Simulation summary

With LAK on r²SCAN geometries, we obtain for a Zn atom (bonded to 4 O; 2.76 Å from the defect) at an O vacancy (charge +2; the missing O was bonded to 1 In, 1 Ga and 1 Zn; nearest metals In at 2.2 Å, Ga at 2.4 Å, Zn at 2.7 Å, Zn at 2.8 Å and In at 3.2 Å) in InGaZnO4 in the amorphous phase (remark: such values missed their lab check; a learned potential made the glass) a quadrupole coupling C_Q of ⁶⁷Zn of 19.6 MHz.
With LAK on r²SCAN geometries, we obtain for a Zn atom (bonded to 5 O at 1.95 to 2.44 Å) in amorphous In-Ga-Zn oxide (In:Ga:Zn = 1:1:2) (defect-free, quenched sample 1) (remark: such values missed their lab check; a learned potential made the glass) a quadrupole coupling C_Q of ⁶⁷Zn of -20.6 MHz.